* MgTiIn2 [P4/mmm], (111) surface: PBEsol surface energy 1.0 J/m2
* Mg2PtSi2 [C2/m], (10-1) surface: r2SCAN surface energy 1.0 J/m2
* monoclinic Ca4Nb25O40 [No. 10], (100) facet: r2SCAN (remark: perhaps lowered by a distortion) surface energy 0.9 J/m2
* monoclinic Ca4Au5Ge3 [No. 8], (100) facet: r2SCAN surface energy 0.8 J/m2
* orthorhombic CaBi2O5 [No. 61], (001) facet: r2SCAN+rVV10 surface energy 0.9 J/m2
* orthorhombic ordered Sn0.5Ge0.5O2 [No. 65], (110) facet: r2SCAN surface energy 1.3 J/m2
* rhombohedral KCu3Te3 [No. 148], (11-26) facet: r2SCAN surface energy 0.2 J/m2
* CdGa4P4S [R3m], (11-26) surface: r2SCAN surface energy 0.9 J/m2
* orthorhombic La3IrSn [No. 62], (301) facet: r2SCAN surface energy 0.8 J/m2
* monoclinic TiTa3B4 [No. 8], (22-1) facet: r2SCAN surface energy 3.4 J/m2
* orthorhombic CuCdGaS3 [No. 20], (201) facet: r2SCAN+rVV10 surface energy 0.7 J/m2
* orthorhombic KCu2TaSe4 [No. 40], (010) facet: r2SCAN+rVV10 surface energy 0.2 J/m2
* hexagonal MgRh6As4 [No. 187], (30-31) facet: r2SCAN surface energy 1.3 J/m2
* trigonal NbVInC [No. 164], (0001) facet: PBEsol surface energy 1.9 J/m2
* cubic ordered Ga0.875Al0.125Sb [No. 216], (110) facet: r2SCAN+rVV10 surface energy 0.7 J/m2
* rhombohedral YCr(BO3)2 [No. 148], (10-14) facet: r2SCAN surface energy 1.0 J/m2